Computed values

Calculations on Bi cluster with 6 atoms on H-covered Si(111), at one H per top Si atom (minimum-energy configuration found, non-reacted with the surface) with HSE06+D3(BJ)//r²SCAN+rVV10 (remark: the same calculation in r2SCAN+rVV10 missed its lab check) yield an Eb = (E_slab + n E_atom − E_cluster/slab)/n of 2.24 eV and a fragmentation energy, N → 4 + 2 atoms, both fragments adsorbed of 1.63 eV.